Simulation summary

When a Zn atom (bonded to 4 O; to 3 O without the defect; 3.04 Å from the defect) at an O vacancy (charge 0; the missing O was bonded to 2 In, 1 Ga and 1 Zn; nearest metals In at 1.9 Å, In at 2.2 Å, Ga at 2.4 Å, Zn at 3.0 Å and Zn at 3.4 Å) in amorphous In-Ga-Zn oxide (In:Ga:Zn = 2:1:3) is calculated with r²SCAN (remark: such values missed their lab check; a learned potential made the glass; includes a lasting rearrangement of the glass), the ⁶⁷Zn C_Q is -28.2 MHz and the quadrupole asymmetry parameter η is 0.74.